First-principles data

Formula & System & Functional & Remark & Fermi-referenced Ru 3d5/2 XPS binding energy calibrated to a single measured peak [eV] & Ru 3d5/2 core-level shift with respect to the substrate line [eV] \\
\hline
Ru(0001), with a quarter layer of O in hcp hollows (2×2) & surface Ru atom (bonded to 9 Ru, and to N of the adsorbate; 1.1 Å below the adsorbate-free surface's top heavy atom; one of 2 alike) beside intact adsorbed Mo(NMe2)4, coverage 0.99 per nm² & RPBE ΔSCF on r2SCAN+rVV10 geometries & its lab check passed, but had no case like this; partly dissociated, with a bond stretched by over 18% & 279.70 & -0.30 \\